Calculated properties

crystal; symmetry; functional; r²SCAN adsorption energy of H2O [eV]
FeCo4Ni7(001) surface; P-1, no. 2; DFT (r2SCAN); -0.53